First-principles data

The point defect As_O in β-gallia (C2/m) (4i site, CN = 3 (Ga), mean d = 1.87 Å) was studied in r²SCAN with HSE06 band edges + a polaron self-interaction correction (remark: the host's gap may be too narrow; this method missed its lab check), where its transition level ε(0/+) measured from the VBM equals 3.17 eV and its transition level ε(0/+) measured down from the CBM equals 1.03 eV.

The point defect Hg_Si in 4H-carborundum (h configuration on the Si sublattice, M(q = -1) = 1 μ_B, M(q = -2) = 0 μ_B) was studied in HSE06, where its transition level ε(2-/-) measured from the VBM equals 1.54 eV and its transition level ε(2-/-) measured down from the CBM equals 1.60 eV.